Simulation summary

Si_Ni substitutional defect at the Σ7 (321)[$\bar{1}$11] symmetric tilt GB in NiAl (CsCl type), Ni substitutional site, 2.1 Å off the boundary plane, 1 solute/0.92 nm² | r2SCAN (remark: not checked against measurements) | E$_{seg}$ vs. substitutional solute in bulk NiAl (E$_{seg}$ < 0: segregation favored): -0.83 eV
substitutional Co on Al sites at the NiAl(110)/O-terminated α-quartz SiO$_2$(0001) coincidence interface, substitutional on Al (1.4 Å from the interface plane, one solute per 1.74 nm²), 15:8 commensurate cells, misorientation 30°, SiO$_2$ strains 2.9% and 0.8% | r2SCAN (remark: not checked against measurements; an idealized interface, with no sites tried inside the SiO2; the partner has distorted) | E$_{seg}$ vs. substitutional solute in bulk NiAl (E$_{seg}$ < 0: segregation favored): -0.07 eV